clean Co(0001) surface, surface Co atom (bonded to 9 Co, and to 2 C of the adsorbate; 0.2 Å above the adsorbate-free surface's top heavy atom) beside intact adsorbed Mo(C6H6)2, coverage 1.19 per nm² by r2SCAN+rVV10 (remark: partly dissociated, with a bond stretched by over 18%) -> shortest Co–Co bond length 2.44 angstrom, d_max(Co–Co) 2.59 angstrom, distance from Co to the nearest C atom of the adsorbate 2.06 angstrom, d_max(Co–C_ads) 2.32 angstrom